Computed values

| formula | space group | case | functional | result |
|---|---|---|---|---|
| Sr2InGeTe5 | Cmc21 | - | r2SCAN+rVV10 | average Sr Bader charge 1.49 e; average In Bader charge 0.78 e; average Ge Bader charge 0.45 e; average Te Bader charge -0.84 e |
| K3Er3NpS8 | R-3m | - | r2SCAN+rVV10 | m* of holes parallel to the (001) plane 6.3 m₀ |
| GaLaF | R-3m, no. 166 | - | r2SCAN | CBM effective mass 0.61 m₀ |
| La2Ag3Ga | Imm2 | - | r2SCAN | principal component of the electric field gradient at the gallium site 8.78 ×10²¹ V/m²; ηQ(Ga) 0.50; magnitude of the Ga quadrupole coupling constant 36.3 MHz; highest Ga NQR frequency 18.9 MHz |
| RhSi4As4 | P1, no. 1 | - | r2SCAN | centre of gravity of the occupied As 4p states with respect to the Fermi energy -4.95 eV |
| PbRbPO4 | P21/m, no. 11 | - | r2SCAN | hull distance 19 meV atom⁻¹; E_coh 4.81 eV atom⁻¹; crystallographic density Dx 5.04 g cm⁻³; formation energy E_f calculated with spin–orbit coupling (SOC) -2.151 eV atom⁻¹ |
| RuWTa14 | Cmmm, no. 65 | 99Ru Mössbauer resonance | r2SCAN | ruthenium isomer shift referenced to metallic ruthenium 0.01 mm/s; ruthenium nuclear quadrupole coupling e²Qq -0.11 mm/s; principal component of the electric field gradient at the ruthenium site -1.39 ×10²¹ V/m²; ηQ(Ru) 0.08 |
| CuCaSrO2Br2 | I4mm, no. 107 | - | HSE06 | largest absolute integrated magnetization in any Cu atomic sphere 0.67 Bohr magnetons |
| Ga2AuCu2 | C2/m, no. 12 | - | r2SCAN | unscreened Drude ħω_p 6.83 eV; smallest eigenvalue of the unscreened plasma frequency tensor 6.02 eV; lowest plasmon energy 13.07 eV; negative of the ratio of the real to the imaginary part of the permittivity at 633 nm 0.80; total solar absorptance of an opaque surface 25 %; visible transmittance T_vis at a film thickness of 10 nm 22 % |
| C10H9NO4 | P-1, no. 2 | - | r2SCAN+rVV10 | B0 16 GPa |
| ZnCdGe2P4 | I-4, no. 82 | - | r2SCAN | principal component of the electric field gradient at the phosphorus site -7.32 ×10²¹ V/m²; ηQ(P) 0.81 |
| HgAg2Rb2Cl6 | R-3m, no. 166 | - | r2SCAN+rVV10 shifted to the HSE06 gap | calculated offset of the absorption onset above the band gap 0.33 eV; photon energy at which the direct absorption coefficient reaches 10 μm⁻¹ 3.93 eV; direct absorption coefficient at 589 nm 0.00 per μm; ideal solar cell efficiency for a 0.5 μm thick absorber with direct absorption only 9.4 % |
| SnCs2As2O6 | P-3m1, no. 164 | - | r2SCAN | CBM effective mass 0.57 m₀ |
| Zr2ON2 | P1, no. 1 | - | r2SCAN | m*_DOS (electrons) 0.71 m₀; effective DOS Nc (T = 300 K) 1.5e+19 cm⁻³; energy offset of the second conduction band from the first 0.54 eV; hole effective mass 2.0 m₀; hole density-of-states effective mass 3.5 m₀; valence band effective density of states Nv at 300 K 1.6e+20 cm⁻³ |
| Hf6SiBi2 | P-62m, no. 189 | - | r2SCAN | bismuth 6p occupation number per atom 3.6; centre of gravity of the occupied Bi 6p states with respect to the Fermi energy -4.23 eV |
| Al3Cu2Ba | Cmcm, no. 63 | - | r2SCAN | mean interband ε″ (800–2500 nm) 30 |
| SrEuO2H2Br2 | Cm, no. 8 | - | r2SCAN | hull distance 9 meV atom⁻¹; E_coh 4.28 eV atom⁻¹; crystallographic density Dx 4.68 g cm⁻³ |
| SnIn2Pd2 | Pmmn, no. 59 | - | r2SCAN | principal component of the electric field gradient at the tin site 7.23 ×10²¹ V/m²; ηQ(Sn) 0.73 |
| TlFr3As | Cmcm, no. 63 | - | r2SCAN+rVV10 | centre of gravity of the occupied As 4p states with respect to the Fermi energy -1.34 eV |
| Al7Cu5La | Imm2, no. 44 | - | r2SCAN | elastic modulus c44 70.1 GPa; elastic modulus c55 77.4 GPa; elastic modulus c66 78.0 GPa |
| AlLuBa2Se5 | P-1, no. 2 | - | r2SCAN+rVV10 | magnitude of the Al quadrupole coupling constant 4.66 MHz; highest Al NQR frequency 1.26 MHz |
| AlAuLi | P63/mmc, no. 194 | - | r2SCAN | worst-axis ρ0λ 10.4 ×10⁻¹⁶ Ω m² |
| OsRu3Ba4O12 | R-3m, no. 166 | - | r2SCAN | minimum osmium–oxygen bond distance d_min 1.95 Å; minimum ruthenium–oxygen bond distance d_min 1.99 Å; minimum barium–oxygen bond distance d_min 2.77 Å |
| Co2SrP2N | I4/mmm, no. 139 | - | r2SCAN | average volume per atom 13 Å3/atom |